Computed values

Task: estimate the MACE-MPA-0+D3(BJ) (machine-learned potential) result for InGa3P3As [Amm2].
Answer: average volume per atom 22.3 Å3/atom

Q: What does HSE06 hybrid DFT give for PtPdRh8 [P4/m, #83]?
A: The average volume per atom is 13.8 Å3/atom.

Task: estimate the AM05 result for OsWV4 [Cmmm, #65].
Answer: computed E_gap 0.00 eV

Task: estimate the DFT-LDA result for SnO [Pmn21, #31] (remark: doubtful: it relaxed to a cell whose proportions differ from the given one's by over 8%; without LO-TO splitting).
Answer: highest-frequency Γ mode without LO–TO splitting 484 cm⁻¹

Task: estimate the HSE06 hybrid DFT result for BiTlAg2Cl6 [R3, #146].
Answer: computed E_gap 3.84 eV

Q: What does r2SCAN meta-GGA give for ZnAgRuV [F-43m, #216]?
A: The net magnetic moment μ is 0.43 Bohr magnetons per atom.

Q: What does r2SCAN meta-GGA give for CuIrS2 [P21/m]?
A: The average bond length from Ir to its 6 closest atoms is 2.375 angstrom.

Q: What does DFT-LDA give for MoW2Ti2Ta [Amm2, #38]?
A: The mean density of states in a window of roughly ±0.2 eV centred on E_F is 1.089 states/eV per atom.